DFT results

r2SCAN meta-GGA predicts that Sc4P3Te (P63/mmc) has an unscreened intraband plasma energy of 2.69 eV, a smallest principal value of unscreened ħω_p of 0.37 eV, an energy of the lowest plasmon mode of 17.48 eV, an interband transition threshold of 0.45 eV, an opaque-surface solar absorptance α_sol of 59 % and a luminous transmittance of a 10 nm thick film of 37 %.
r2SCAN meta-GGA predicts that TbAl4 (Imma) has a n(Tb 5d) per atom summed over filled states of 2.6, a band center ε_5d − EF of occupied Tb states of -2.51 eV, a n(Al 3p) per atom summed over filled states of 2.1 and a band center ε_3p − EF of occupied Al states of -3.62 eV.